Relaxed structures from a DFT study of a regular Si-O bond near the interface of HfO2/SiO2 on Si(110)

They can include metastable forms and reference structures, such as a clean host or a free molecule. Learned potentials proposed many of the starting structures, and made any amorphous part.

A reaction's end (H6Hf34O130Si122), relaxed in r2SCAN:
292
Lattice="10.8885 0 0 0 11.549 0 -0.6497 0.8591 35.8661" pbc="T T T"
Si 2.407 5.85 0.153
Si 6.717 7.966 0.239
Si 2.548 9.86 0.237
Si 6.762 3.953 0.324
Si 8.024 5.99 0.255
Si 1.185 7.905 0.308
Si 7.911 10.027 0.32
Si 1.232 0.222 0.543
Si 6.503 0.367 0.503
Si 8.105 2.042 0.497
Si 2.589 2.129 0.45
Si 1.112 3.937 0.514
Si 3.933 5.958 2.063
Si 5.313 7.902 2.163
Si 3.894 9.795 2.205
Si 5.36 4.063 2.253
Si 9.342 5.971 2.252
Si 10.731 7.907 2.273
Si 9.337 9.844 2.252
Si 5.188 0.2 2.381
Si 10.77 0.164 2.436
Si 9.442 2.093 2.397
Si 3.938 2.174 2.355
Si 10.703 4.049 2.424
Si 2.602 5.981 4.099
Si 6.626 7.887 4.142
Si 6.65 0.181 4.22
Si 7.994 2.115 4.24
Si 6.668 4.067 4.207
Si 8.017 5.99 4.19
Si 1.198 7.885 4.199
Si 2.576 9.788 4.178
Si 8.003 9.801 4.194
Si 1.255 0.18 4.29
Si 2.554 2.152 4.25
Si 1.217 4.083 4.285
Si 5.293 0.195 6.128
Si 10.731 0.189 6.148
Si 3.946 2.131 6.141
Si 5.3 4.058 6.121
Si 3.927 5.975 6.08
Si 9.371 5.983 6.12
Si 5.295 7.886 6.08
Si 10.751 7.889 6.144
Si 3.948 9.808 6.101
Si 9.369 9.805 6.13
Si 9.379 2.128 6.16
Si 10.736 4.064 6.201
Si 6.653 0.203 8.043
Si 8.009 5.98 8.029
Si 6.628 7.883 8.013
Si 2.595 9.819 8.034
Si 1.235 11.738 8.021
Si 2.582 2.126 8.058
Si 8.022 2.128 8.094
Si 1.224 4.049 8.124
Si 6.653 4.048 8.051
Si 2.591 5.963 8.053
Si 1.24 7.9 8.061
Si 7.993 9.805 8.056
Si 9.437 5.997 9.896
Si 5.261 7.882 9.931
Si -0.164 11.72 9.878
Si 5.287 11.757 9.949
Si 3.897 2.131 10.01
Si 9.433 2.122 10.006
Si 5.308 4.023 9.988
Si 3.923 5.932 10.021
Si -0.109 7.919 9.988
Si 3.935 9.829 9.981
Si 9.371 9.811 9.973
Si -0.14 4.072 10.061
Si 2.378 2.161 11.85
Si 6.849 4.014 11.786
Si 8.083 5.982 11.766
Si 6.71 7.873 11.763
Si 1.153 11.71 11.769
Si 6.701 11.778 11.813
Si 1.269 7.879 11.915
Si 2.608 9.844 11.942
Si 8.043 9.817 11.934
Si 8.127 2.067 11.966
Si 2.555 5.939 11.985
Si 1.04 4.065 12.128
Si 5.386 4.109 13.53
Si 5.223 0.491 13.581
Si 3.845 2.354 13.593
Si 5.417 7.995 13.681
Si 4.221 9.967 13.733
Si -0.151 11.715 13.699
Si 4.079 6.011 13.798
Si 9.246 5.959 13.779
Si -0.121 7.737 13.808
Si 9.487 9.677 13.847
Si 9.214 1.899 14.115
Si 10.448 3.984 14.158
H 1.916 9.173 14.433
H 1.675 9.867 14.353
O 1.17 11.887 14.725
H 5.977 0.788 14.801
H 8.254 6.176 14.87
O 6.406 8.283 14.961
O 3.296 2.781 15.126
O 5.64 3.958 15.203
O 3.51 5.479 15.288
O 0.641 7.65 15.3
O 8.763 9.339 15.3
O 8.263 1.474 15.424
O 4.066 9.826 15.388
O 0.251 4.238 15.666
Si 4.111 4.034 15.844
Si 7.277 9.225 15.939
O 6.841 10.787 16.093
Si 1.19 11.506 16.287
O 0.38 10.11 16.426
Si 7.61 0.573 16.635
Si 0.9 8.58 16.594
Si 3.473 9.924 16.862
O 2.655 11.323 16.924
O 2.461 8.654 17.027
O 0.446 1.107 17.075
Si -0.138 4.515 17.202
O 4.045 3.927 17.434
O 9.402 5.413 17.353
O 7.179 8.508 17.369
O 6.526 1.408 17.532
O 8.767 11.624 17.663
O 0.054 8.011 17.813
O 10.394 3.177 18.033
O 1.045 5.252 18.034
O 4.505 9.929 18.112
Si 0.445 1.941 18.431
O 7.049 5.897 18.644
Si 8.641 5.776 18.711
O 1.917 2.318 19.012
Si 6.507 1.802 19.115
O 8.978 7.349 19.177
Hf 6.838 7.945 19.196
O 7.303 3.168 19.345
Hf 3.646 3.718 19.35
Si 10.486 7.99 19.332
Hf 9.11 11.135 19.525
Si 1.229 5.513 19.647
O -0.144 1.046 19.686
O 4.756 7.909 19.668
Si 4.204 9.486 19.662
O 4.995 2.061 19.751
O 2.817 5.571 19.868
O 7.704 9.625 19.91
O 7.249 0.616 19.987
O 10.375 9.442 20.039
O 8.997 4.998 20.09
O 0.543 6.928 20.098
O 2.704 9.797 20.126
O 0.568 4.309 20.501
O 5.017 4.792 20.489
Hf 6.991 4.56 20.724
O 5.207 10.127 20.757
O 6.691 6.73 21.02
Hf 1.592 1.495 21.088
O 2.992 2.972 21.144
Hf 4.473 6.644 21.421
Hf 6.893 10.765 21.625
O 9.013 11.299 21.562
O 3.158 12.043 21.787
Hf 10.084 4.663 21.934
Hf 4.579 2.112 21.987
O 3.071 7.972 22.021
O 0.709 11.222 22.012
O 6.376 3.071 22.06
O 9.527 7.459 22.112
Hf 2.469 10.011 22.141
Hf 9.974 9.445 22.269
O 8.06 5.032 22.531
O 7.778 9.221 22.633
O 5.641 12.016 22.635
O 9.429 2.884 22.696
O 1.002 2.189 22.844
O 3.39 5.578 22.8
Hf 7.716 7.128 22.826
O 0.509 5.553 22.998
O 0.934 8.795 22.961
O 5.587 7.411 23.107
Hf 10.124 0.896 23.245
Hf 1.769 6.988 23.456
O 3.746 2.896 23.732
Hf 7.561 2.923 23.755
O 3.767 10.031 23.758
O 8.214 0.988 23.9
O 9.789 10.516 23.924
O 5.97 4.692 24.449
Hf 4.003 4.841 24.538
Hf 4.86 8.504 24.625
O 6.265 10.138 24.637
Hf 4.949 11.69 24.584
O 6.032 1.887 24.801
Hf 1.894 2.309 24.753
O 8.325 6.72 24.76
O 3.317 7.129 24.837
O 0.17 1.173 25.024
O 3.11 0.777 25.264
O 2.068 4.29 25.275
O 0.674 6.819 25.364
Hf 8.255 10.554 25.415
O 7.947 3.527 25.654
Hf 7.137 5.453 26.023
O 5.855 7.095 26.001
O 9.676 9.213 26.003
Hf 9.783 7.338 26.127
O 8.858 12.044 26.494
O 4.494 9.246 26.605
O 5.249 11.817 26.643
Hf 6.437 2.348 26.746
O 3.883 5.423 26.652
Hf 1.736 5.688 26.808
O 1.587 2.063 26.895
O 7.355 9.851 27.085
Hf -0.122 12.083 27.055
O 4.389 2.576 27.183
O 8.563 6.148 27.343
Hf 3.24 0.807 27.419
O 6.223 4.279 27.414
O 1.727 10.85 27.38
Hf 4.451 7.346 27.465
O 0.129 4.677 27.568
O 2.437 7.557 27.608
Hf 5.71 10.215 27.929
O -0.133 7.42 27.99
Hf 1.111 9.05 28.263
Hf 4.383 4.187 28.42
O 6.797 1.643 28.528
O -0.443 1.766 28.496
O 2.445 4.571 28.481
O 10.369 10.457 28.46
Hf 1.027 3.054 28.708
O 5.345 8.508 28.945
Hf 9.762 5.681 28.984
O 4.893 6.064 29.032
O 4.283 11.448 29.025
O 2.627 1.85 29.27
O 8.244 4.633 29.738
O 8.024 11.298 29.663
Si 9.49 10.636 29.82
Si 7.299 1.165 29.974
O 0.183 4.35 30.134
O 1.73 8.982 30.073
O 4.689 3.302 30.305
O 9.187 9.161 30.304
Hf 4.099 1.153 30.599
O 8.335 2.199 30.63
Hf 5.35 7.219 30.64
O 9.744 6.742 30.658
O 6.024 0.918 30.93
O -0.479 11.465 30.856
O 7.218 7.528 31.049
Si 8.166 3.748 31.08
Si 8.778 7.901 31.202
O 3.986 8.407 31.375
Si 2.391 8.485 31.484
O 0.422 2.305 31.614
Si 0.048 3.891 31.701
Si 5.187 4.047 31.71
O 4.816 5.593 31.714
O 6.783 3.904 31.893
O 1.802 7.026 31.873
Si -0.228 0.887 32.106
O 9.388 4.078 32.119
O 3.281 11.761 32.111
O 1.108 4.647 32.658
O 8.999 8.357 32.741
O 1.977 9.492 32.669
O 4.414 3.084 32.792
O 9.277 1.107 32.908
Si 2.269 11.014 33.127
O 0.849 11.776 33.097
Si 1.296 6.192 33.152
O -0.17 6.634 33.639
Si 9.588 7.687 34.066
Si 4.353 3.043 34.424
O 2.284 6.41 34.443
Si 8.965 1.151 34.484
O 2.751 10.94 34.686
O 8.138 2.49 34.895
O 2.809 3.054 34.904
O 5.115 4.396 34.923
O 8.43 6.881 34.857
H 5.161 8.8 34.916
O 8.192 11.325 34.883
O 5.039 1.677 34.979
O -0.63 8.836 34.99
O -0.506 1.269 35.212
H -0.486 4.622 35.244

A reaction's end (H6Hf34O130Si122), relaxed in r2SCAN:
292
Lattice="10.8885 0 0 0 11.549 0 -0.6497 0.8591 35.8661" pbc="T T T"
Si 2.363 5.853 0.162
Si 7.983 6.006 0.241
Si 6.665 7.977 0.247
Si 2.512 9.869 0.238
Si 6.722 3.965 0.325
Si 1.148 7.914 0.307
Si 7.86 10.037 0.332
Si 2.547 2.138 0.443
Si 6.456 0.377 0.517
Si 8.061 2.05 0.503
Si 1.063 3.942 0.518
Si 1.195 0.228 0.555
Si 3.881 5.968 2.075
Si 9.29 5.985 2.249
Si 5.259 7.914 2.173
Si 3.841 9.808 2.219
Si 5.313 4.076 2.256
Si 10.681 7.92 2.268
Si 9.285 9.857 2.262
Si 5.134 0.213 2.393
Si 10.722 0.175 2.448
Si 9.391 2.103 2.407
Si 3.887 2.188 2.356
Si 10.649 4.06 2.426
Si 2.542 5.995 4.107
Si 6.59 0.194 4.235
Si 7.936 2.127 4.247
Si 2.493 2.167 4.249
Si 6.611 4.08 4.214
Si 7.959 6.004 4.19
Si 1.138 7.899 4.2
Si 6.567 7.901 4.153
Si 2.516 9.803 4.193
Si 7.944 9.816 4.203
Si 1.195 0.195 4.31
Si 1.155 4.098 4.291
Si 5.226 0.209 6.141
Si 3.88 2.147 6.14
Si 5.233 4.074 6.123
Si 3.861 5.991 6.09
Si 9.301 6.001 6.127
Si 5.226 7.904 6.09
Si 10.683 7.906 6.138
Si 3.878 9.825 6.125
Si 9.302 9.823 6.141
Si 10.667 0.205 6.173
Si 9.311 2.141 6.172
Si 10.666 4.081 6.204
Si 7.926 6.002 8.034
Si 6.547 7.908 8.029
Si 1.162 0.207 8.057
Si 6.571 0.216 8.065
Si 2.512 2.144 8.055
Si 7.942 2.142 8.1
Si 1.151 4.066 8.124
Si 6.578 4.066 8.056
Si 2.518 5.983 8.061
Si 1.165 7.919 8.052
Si 2.522 9.836 8.066
Si 7.919 9.825 8.066
Si 9.35 6.016 9.899
Si 10.642 11.742 9.92
Si 9.341 2.138 10.014
Si 3.83 2.152 10
Si 5.232 4.055 9.992
Si 10.659 4.091 10.047
Si 3.844 5.957 10.033
Si 5.184 7.908 9.956
Si 10.69 7.936 9.961
Si 3.836 9.845 10.039
Si 9.288 9.833 9.987
Si 5.2 11.763 9.978
Si 2.289 2.197 11.814
Si 6.769 4.061 11.793
Si 8.029 6.02 11.796
Si 6.641 7.895 11.783
Si 1.061 11.75 11.833
Si 7.995 2.088 11.948
Si 1.175 7.886 11.871
Si 6.591 11.778 11.859
Si 2.48 5.959 12.001
Si 7.978 9.846 11.959
Si 2.461 9.854 11.999
Si 0.945 4.095 12.104
Si 3.779 2.368 13.528
Si 5.301 4.125 13.529
Si 5.077 0.454 13.613
Si 5.337 8.007 13.691
Si 10.591 11.8 13.734
Si 3.992 6.019 13.834
Si 9.206 6.042 13.812
Si -0.124 7.808 13.788
Si 4.051 9.923 13.766
Si 9.442 9.717 13.88
Si 9.04 1.959 14.09
Si 10.34 4.019 14.111
H 1.312 1.65 14.839
O 0.965 0.741 14.93
H 5.754 0.792 14.867
H 8.219 6.242 14.91
O 6.346 8.326 14.943
O 3.157 2.779 15.049
O 5.527 3.902 15.192
O 0.81 7.785 15.167
O 3.426 5.455 15.311
O 8.715 9.383 15.318
O 8.112 1.504 15.394
O 3.817 9.679 15.379
O 0.228 4.167 15.58
Si 4.002 3.99 15.844
Si 7.218 9.246 15.946
O 0.634 10.264 16.018
O 6.733 10.796 16.057
Si 0.911 8.738 16.47
Si 7.495 0.58 16.627
Si 1.218 11.717 16.617
H 1.417 1.683 16.856
Si 3.423 9.904 16.913
O 2.76 11.372 16.984
Si -0.105 4.337 17.153
O 2.357 8.701 17.202
O 3.956 3.818 17.421
O 9.44 5.229 17.381
O 7.151 8.503 17.353
O 6.435 1.415 17.541
O -0.166 8.31 17.575
O 8.665 11.63 17.607
O 10.511 2.884 17.81
O 1.089 5.098 17.93
O 0.295 11.744 18.022
O 4.546 9.853 18.07
Si 0.517 1.767 18.561
O 7.1 5.923 18.627
Si 8.683 5.742 18.7
Si 6.542 1.813 19.123
O 1.984 2.206 19.114
O 9.053 7.326 19.106
Si 10.521 8.072 19.145
Hf 6.932 7.987 19.214
O 7.294 3.213 19.285
Hf 3.686 3.683 19.384
Hf 9.313 11.228 19.433
Si 1.286 5.527 19.508
Si 4.29 9.467 19.643
O 4.821 7.888 19.683
O 5.047 2.038 19.81
O 2.867 5.543 19.764
O 0.676 7.015 19.759
O 7.869 9.674 19.809
O 7.376 0.677 19.963
O -0.22 1.368 20.014
O 10.475 9.458 19.981
O 9.025 4.985 20.092
O 2.822 9.831 20.16
O 0.597 4.408 20.437
O 5.058 4.798 20.492
O 5.376 10.122 20.637
Hf 7.032 4.561 20.722
O 6.764 6.726 21.009
Hf 1.656 1.508 21.173
O 3.063 2.986 21.196
Hf 4.549 6.648 21.43
Hf 7.028 10.791 21.53
O 9.12 11.274 21.505
Hf 10.142 4.651 21.918
O 3.237 12.041 21.884
Hf 4.653 2.087 22.021
O 3.134 7.962 22.021
O 0.794 11.213 22.026
O 6.445 3.066 22.055
O 9.605 7.425 22.053
Hf 10.039 9.42 22.195
Hf 2.537 10.005 22.162
O 8.126 5.028 22.536
O 7.839 9.197 22.532
O 5.746 11.975 22.613
O 9.487 2.876 22.706
O 3.445 5.573 22.799
Hf 7.798 7.129 22.8
O 1.046 2.218 22.899
O 0.989 8.775 22.943
O 0.567 5.552 22.976
O 5.659 7.39 23.103
Hf 10.172 0.873 23.224
Hf 1.829 6.978 23.452
Hf 7.632 2.915 23.743
O 3.798 2.89 23.761
O 3.852 10.002 23.763
O 8.281 0.972 23.897
O 9.806 10.467 23.87
O 6.019 4.692 24.439
Hf 4.05 4.826 24.537
Hf 4.939 8.476 24.627
O 6.357 10.098 24.642
Hf 5.048 11.65 24.568
O 6.085 1.878 24.771
Hf 1.961 2.276 24.777
O 8.377 6.779 24.757
O 3.374 7.127 24.84
O 0.237 1.096 25.016
O 3.202 0.741 25.271
O 2.11 4.269 25.287
O 0.714 6.8 25.366
Hf 8.342 10.524 25.411
O 7.999 3.519 25.645
Hf 7.195 5.45 26.002
O 5.9 7.074 26.009
O 9.841 9.259 26.035
Hf 9.842 7.366 26.126
O 8.894 12.021 26.501
O 4.564 9.238 26.61
O 5.367 11.802 26.64
Hf 6.482 2.34 26.723
O 3.916 5.415 26.655
Hf 1.773 5.667 26.811
O 1.638 2.02 26.894
Hf -0.071 12.041 27.048
O 7.44 9.751 27.061
O 4.429 2.551 27.17
O 8.621 6.14 27.324
Hf 3.308 0.767 27.407
O 6.253 4.283 27.375
O 1.773 10.823 27.387
Hf 4.49 7.336 27.465
O 0.17 4.643 27.572
O 2.48 7.546 27.614
Hf 5.812 10.183 27.919
O -0.083 7.389 27.991
Hf 1.143 9.033 28.261
Hf 4.43 4.168 28.403
O -0.396 1.731 28.488
O 6.819 1.73 28.543
O 2.488 4.536 28.477
O -0.484 10.435 28.484
Hf 1.067 3.023 28.702
Hf 9.797 5.657 28.968
O 4.922 6.047 29.032
O 5.399 8.492 28.952
O 4.352 11.42 29.012
O 2.66 1.801 29.264
O 8.016 11.31 29.579
O 8.27 4.619 29.727
Si 9.467 10.618 29.8
Si 7.315 1.179 29.962
O 0.212 4.317 30.136
O 1.733 8.967 30.084
O 4.694 3.276 30.301
O 9.088 9.154 30.268
Hf 4.123 1.118 30.586
O 8.366 2.184 30.641
O 9.768 6.748 30.631
Hf 5.358 7.196 30.642
O 6.053 0.91 30.929
O -0.54 11.435 30.879
Si 8.179 3.739 31.071
O 7.225 7.453 31.087
Si 8.775 7.879 31.184
O 3.988 8.381 31.377
Si 2.394 8.47 31.492
O 0.407 2.279 31.638
Si 0.053 3.871 31.703
Si 5.188 4.027 31.7
O 4.809 5.571 31.712
O 6.788 3.89 31.875
O 1.79 7.018 31.892
Si -0.26 0.866 32.115
O 9.393 4.081 32.115
O 3.272 11.758 32.112
O 1.098 4.635 32.672
O 9.025 8.36 32.713
O 1.994 9.479 32.683
O 4.413 3.078 32.797
O 9.25 1.099 32.926
Si 2.257 11.01 33.126
O 0.822 11.744 33.099
Si 1.275 6.181 33.163
O -0.192 6.62 33.66
Si 9.569 7.689 34.054
Si 4.318 3.05 34.422
Si 8.925 1.151 34.495
O 2.256 6.404 34.463
O 2.724 10.951 34.696
O 8.387 6.911 34.843
O 8.1 2.491 34.908
O 2.772 3.063 34.901
O 5.073 4.404 34.932
H 5.105 8.818 34.928
O 8.144 11.329 34.898
O 4.994 1.684 34.995
O 10.231 8.841 34.984
O -0.549 1.265 35.231
H -0.539 4.627 35.253

A reaction's end (H6Hf34O130Si122), relaxed in r2SCAN:
292
Lattice="10.8885 0 0 0 11.549 0 -0.6497 0.8591 35.8661" pbc="T T T"
Si 2.394 5.858 0.156
Si 6.701 7.976 0.242
Si 2.538 9.869 0.24
Si 6.75 3.963 0.324
Si 8.011 6 0.255
Si 1.174 7.915 0.307
Si 7.896 10.036 0.322
Si 2.575 2.14 0.448
Si 1.221 0.231 0.543
Si 6.489 0.376 0.507
Si 8.092 2.05 0.495
Si 1.097 3.946 0.517
Si 3.918 5.968 2.066
Si 5.296 7.913 2.168
Si 3.878 9.807 2.213
Si 5.347 4.074 2.254
Si 9.325 5.984 2.254
Si 10.714 7.919 2.269
Si 9.319 9.856 2.253
Si 5.172 0.212 2.385
Si 10.755 0.175 2.434
Si 9.425 2.104 2.398
Si 3.923 2.187 2.355
Si 10.685 4.061 2.425
Si 2.582 5.994 4.099
Si 6.607 7.9 4.148
Si 6.63 0.194 4.227
Si 7.977 2.127 4.242
Si 2.534 2.167 4.248
Si 6.651 4.079 4.211
Si 7.999 6.003 4.194
Si 1.179 7.899 4.196
Si 2.558 9.802 4.187
Si 7.984 9.815 4.196
Si 1.237 0.194 4.29
Si 1.196 4.097 4.288
Si 5.269 0.21 6.134
Si 10.713 0.204 6.149
Si 3.923 2.148 6.14
Si 5.277 4.074 6.122
Si 3.904 5.989 6.081
Si 9.35 5.999 6.127
Si 5.271 7.902 6.087
Si 10.732 7.904 6.139
Si 3.924 9.824 6.117
Si 9.35 9.821 6.13
Si 9.358 2.141 6.165
Si 10.714 4.079 6.205
Si 1.215 0.207 8.023
Si 7.981 5.998 8.035
Si 6.601 7.903 8.022
Si 6.623 0.218 8.052
Si 2.562 2.145 8.059
Si 7.992 2.144 8.095
Si 1.198 4.065 8.129
Si 6.628 4.066 8.053
Si 2.57 5.978 8.055
Si 1.218 7.917 8.054
Si 2.574 9.836 8.058
Si 7.966 9.823 8.051
Si 9.4 6.016 9.905
Si 5.24 7.9 9.948
Si 10.687 11.748 9.866
Si 9.393 2.142 10.009
Si 3.884 2.151 10.006
Si 5.301 4.04 10.001
Si 3.909 5.946 10.02
Si -0.151 7.939 9.962
Si 3.904 9.841 10.024
Si 9.337 9.837 9.967
Si 5.261 11.769 9.967
Si -0.173 4.092 10.064
Si 1.12 11.746 11.747
Si 2.36 2.186 11.833
Si 6.843 4.034 11.812
Si 8.069 6.012 11.797
Si 6.686 7.901 11.786
Si 6.652 11.797 11.849
Si 1.23 7.892 11.872
Si 8.016 9.845 11.932
Si 8.109 2.071 11.987
Si 2.531 5.965 11.969
Si 2.52 9.865 11.967
Si 1.022 4.089 12.12
Si 5.349 4.145 13.528
Si 5.148 0.492 13.613
Si 3.806 2.396 13.589
Si 5.359 8.055 13.683
Si -0.118 11.69 13.703
Si 9.262 5.99 13.8
Si 4.048 6.063 13.782
Si -0.1 7.774 13.774
Si 9.47 9.686 13.832
Si 4.085 9.982 13.757
Si 9.256 1.891 14.11
Si 10.45 3.998 14.156
O 1.23 11.772 14.707
H 5.937 0.738 14.821
H 8.275 6.216 14.896
O 6.307 8.353 14.993
O 3.196 2.894 15.076
O 5.578 3.994 15.204
O 0.803 7.754 15.182
O 3.474 5.563 15.279
O 8.718 9.339 15.267
O 8.302 1.452 15.41
O 3.819 9.803 15.383
O 0.255 4.241 15.665
Si 4.043 4.108 15.828
Si 7.251 9.243 15.949
O 6.837 10.808 16.137
Si 1.165 11.458 16.283
O 0.348 10.07 16.41
Si 7.679 0.567 16.64
Si 0.902 8.554 16.573
H 3.992 1.314 16.783
H 4.727 1.35 16.83
Si 3.402 9.877 16.919
O 0.44 1.123 17.002
O 2.416 8.601 17.149
O 2.555 11.251 17.062
Si -0.128 4.495 17.206
O 3.988 4 17.418
O 9.403 5.378 17.365
O 7.193 8.499 17.367
O 6.67 1.462 17.554
O 8.833 11.573 17.642
O -0.026 7.937 17.714
O 10.415 3.156 18.038
O 1.063 5.236 18.02
O 4.514 9.893 18.096
Si 0.475 1.912 18.392
Si 8.648 5.75 18.724
O 7.057 5.875 18.658
O 1.945 2.294 18.981
Si 6.578 1.813 19.139
O 8.984 7.327 19.18
Hf 6.862 7.931 19.195
Hf 3.674 3.713 19.336
Si 10.495 7.968 19.266
O 7.376 3.168 19.397
Hf 9.151 11.102 19.512
O -0.099 1.002 19.645
Si 1.254 5.509 19.629
O 5.049 2.07 19.734
O 4.782 7.895 19.676
Si 4.235 9.472 19.66
O 2.841 5.559 19.862
O 7.736 9.606 19.911
O 7.294 0.602 19.989
O 0.579 6.94 20.039
O 10.409 9.42 19.98
O 9.018 5 20.112
O 2.739 9.786 20.13
O 0.59 4.316 20.494
O 5.038 4.778 20.497
O 5.248 10.124 20.736
Hf 7.013 4.559 20.755
O 6.715 6.722 21.03
Hf 1.618 1.468 21.061
O 3.011 2.95 21.118
Hf 4.495 6.632 21.424
O 9.055 11.277 21.549
Hf 6.927 10.759 21.621
O 3.184 12.028 21.776
Hf 10.109 4.644 21.936
Hf 4.597 2.103 21.978
O 3.095 7.958 22.023
O 0.734 11.198 21.993
O 6.393 3.062 22.076
O 9.554 7.446 22.11
Hf 2.494 9.996 22.139
Hf 10.007 9.427 22.252
O 8.088 5.021 22.551
O 7.805 9.213 22.632
O 5.661 12.006 22.626
O 9.45 2.864 22.696
O 1.024 2.164 22.82
O 3.409 5.566 22.801
Hf 7.744 7.125 22.83
O 0.532 5.539 22.998
O 0.959 8.78 22.956
O 5.61 7.397 23.112
Hf 10.148 0.874 23.229
Hf 1.79 6.975 23.457
O 3.764 2.882 23.719
Hf 7.586 2.902 23.759
O 3.788 10.019 23.755
O 8.233 0.959 23.881
O 9.817 10.492 23.911
O 5.985 4.677 24.455
Hf 4.02 4.826 24.538
Hf 4.88 8.492 24.624
O 6.283 10.127 24.631
Hf 4.967 11.678 24.576
Hf 1.908 2.294 24.739
O 6.058 1.868 24.801
O 8.34 6.719 24.765
O 3.335 7.118 24.84
O 0.187 1.157 25.009
O 3.125 0.767 25.254
O 2.085 4.274 25.269
O 0.687 6.808 25.364
Hf 8.277 10.54 25.401
O 7.965 3.513 25.656
Hf 7.153 5.442 26.024
O 5.87 7.083 26.003
O 9.701 9.209 26.005
Hf 9.799 7.332 26.13
O 8.874 12.033 26.479
O 3.897 5.411 26.65
O 4.509 9.236 26.601
O 5.257 11.805 26.637
Hf 6.45 2.337 26.746
Hf 1.752 5.676 26.803
O 1.598 2.051 26.884
Hf -0.108 12.072 27.047
O 7.369 9.844 27.072
O 4.402 2.567 27.178
O 8.577 6.138 27.343
Hf 3.252 0.796 27.411
O 6.238 4.268 27.415
O 1.739 10.839 27.372
Hf 4.461 7.338 27.462
O 0.141 4.67 27.564
O 2.447 7.546 27.607
Hf 5.726 10.208 27.923
O -0.124 7.415 27.995
Hf 1.121 9.042 28.262
Hf 4.396 4.177 28.417
O 6.804 1.621 28.523
O -0.433 1.757 28.486
O 2.457 4.559 28.477
O -0.506 10.455 28.46
Hf 1.037 3.045 28.699
O 5.356 8.501 28.941
Hf 9.773 5.671 28.984
O 4.903 6.056 29.029
O 4.291 11.438 29.019
O 2.634 1.838 29.262
O 8.252 4.622 29.733
O 8.029 11.281 29.664
Si 9.5 10.628 29.819
Si 7.303 1.149 29.974
O 0.192 4.335 30.132
O 1.738 8.978 30.073
O 4.692 3.291 30.303
O 9.206 9.148 30.296
Hf 4.102 1.141 30.593
O 8.339 2.187 30.623
Hf 5.357 7.213 30.636
O 9.751 6.73 30.661
O 6.027 0.907 30.928
O -0.479 11.461 30.858
O 7.226 7.523 31.038
Si 8.17 3.736 31.075
Si 8.786 7.894 31.197
O 3.992 8.398 31.373
Si 2.396 8.481 31.485
O 0.427 2.297 31.625
Si 0.052 3.883 31.701
Si 5.191 4.039 31.707
O 4.825 5.586 31.709
O 6.787 3.891 31.888
O 1.8 7.025 31.876
Si -0.23 0.881 32.111
O 9.391 4.069 32.114
O 3.277 11.762 32.111
O 1.104 4.647 32.659
O 8.998 8.356 32.735
O 1.988 9.489 32.671
O 4.412 3.086 32.793
O 9.271 1.104 32.908
Si 2.268 11.012 33.13
O 0.843 11.763 33.103
Si 1.288 6.193 33.154
O -0.179 6.634 33.64
Si 9.582 7.691 34.064
Si 4.341 3.052 34.424
O 2.274 6.414 34.447
Si 8.954 1.155 34.483
O 2.747 10.943 34.691
O 8.127 2.494 34.894
O 2.796 3.065 34.902
O 5.102 4.405 34.924
O 8.421 6.893 34.859
H 5.143 8.81 34.921
O 8.179 11.331 34.886
O 5.023 1.685 34.984
O -0.634 8.843 34.983
O -0.516 1.276 35.211
H -0.501 4.631 35.246
